Calculated properties

Formula	Space group	Theory	Result
Li2NiO4Tc	P2/c, monoclinic	r²SCAN+U	formation energy from the elements -1.85 eV/atom
As4BaMg5	I-4m2, tetragonal	HSEsol	net spin moment 0.00 Bohr magnetons per atom
AlCsS2	I-42d, tetragonal	DFT-PBE	net spin moment 0.00 Bohr magnetons per atom
natroxalate (C2Na2O4)	-	DFT-r2SCAN	volumetric mass density 2.39 g/cm^3; formation energy with respect to competing phases 15 meV atom⁻¹; cohesive energy per atom 5.24 eV/atom